Calculated properties

According to PBEsol, Mg at the Σ5 symmetric tilt grain boundary on the (310) plane with [001] tilt axis in fcc Al (one solute atom per 1.01 nm²) (remark: the same calculation in r2SCAN missed its lab check) has a segregation energy from a substitutional site in bulk Al (negative if bound) (most stable site) of -0.49 eV.